With DFT-r2SCAN, we obtain for CaYSeS (R3m) (remark: without LO-TO splitting) a top zone-centre optical mode of 277 cm-1. Calculations on tetragonal Fe2YSi2 (I4/mmm) with PBEsol+SOC yield a density of electronic states g(E) within roughly 0.2 eV on either side of the Fermi level of 0.951 states/eV per atom. Calculations on tetragonal PbBa4TeSe4 (I4/m) with DFT-PBEsol yield a V/N of 35.0 Å³/atom. Calculations on HfMo2SiC4 (P3m1) with DFT-PBEsol yield a resistivity ρ at 300 K of 175.5 micro-ohm cm.